DFT results

the reaction Ru(C6H6)(chd)(g) + 5 CH3CH2OH(g) → Ru(s) + 5 CH3CHO(g) + 6 C2H4(g), chd: 1,3-cyclohexadiene
functional: CCSD(T) with measured sublimation enthalpies
reaction enthalpy at 298 K: 4.27 eV

the reaction Mo(CH2CHCHCH2)3(g) + 12 H2O(g) → Mo(s) + 12 CO(g) + 21 H2(g)
functional: CCSD(T) with measured sublimation enthalpies
reaction enthalpy at 298 K: 12.57 eV

the reaction RhCp(CO)2(g) + 5 NH3(g) → Rh(s) + 5 HCN(g) + 2 CO(g) + 15/2 H2(g)
functional: ωB97M(2) with measured sublimation enthalpies
remark: the same calculation in ωB97M-V missed its lab check
reaction enthalpy at 298 K: 9.06 eV

reaction 1/2 [IrCl3]2(g) + 1/2 SiH3CH3(g) → Ir(s) + 1/2 SiCl3CH3(g) + 3/2 HCl(g)
functional: ωB97M(2) with measured sublimation enthalpies
remark: the same calculation in ωB97M-V missed its lab check
reaction enthalpy at 298 K: -3.23 eV